Calculated properties

With r²SCAN, we obtain for the (001) facet of CsCuZrSe$_{3}$ (Cmcm) a surface energy of 0.37 J/m2.
Calculations on the (001) surface of Sc2Cu5Ga3 (Cmc21) with r²SCAN yield a surface energy of 1.45 J/m2.